Computed values

At the PBEsol on HSE06 geometries level, an aluminum atom occupying a hafnium lattice site neighboring a titanium atom occupying a hafnium lattice site in monoclinic hafnium dioxide in P2_1/c (charge 0, spin 1/2, about C1 symmetry, nucleus: Hf with 7 O at 2.02 to 2.26 Å, 2.26 Å from the atom with the most spin) (remark: a lower, rearranged state exists) shows a Voronoi spin population of the atom of -0.009 electrons.

At the PBEsol on HSE06 geometries level, Bi on Si's site next to Pt on Si's site in diamond cubic Si in Fd-3m (charge 0, spin 1/2, about Cs symmetry, nucleus: Si with 4 Si at 2.34 to 2.36 Å, 3.61 Å from the atom with the most spin, mean of 2 alike) (remark: the ground state is unsure) shows a Voronoi spin population of the atom of 0.018 electrons.

At the PBEsol on HSE06 geometries level, a boron atom occupying a silicon lattice site neighboring a sulfur atom occupying a carbon lattice site in 4H-silicon carbide (4H polytype, charge 0, spin 1/2, on the hexagonal site of C and the hexagonal site of Si, about Cs symmetry, nucleus: Si with 4 C at 1.88 to 1.90 Å, 2.83 Å from the atom with the most spin) (remark: the cell is far too small for this state; sensitive to the k-mesh) shows a Voronoi spin population of the atom of 0.039 electrons.

According to r2SCAN on HSE06 geometries, Y on Hf's site next to Y on Zr's site in HfZrO4 in Pc (polar orthorhombic phase, Hf and Zr in alternate (001) planes, charge -1, spin 1/2, about C1 symmetry, nucleus: Y with 7 O at 2.20 to 2.34 Å, part of the defect, 3.9 Å from the atom with the most spin) (remark: this charge is never the stable one) has a Voronoi spin population of the atom of -0.001 electrons.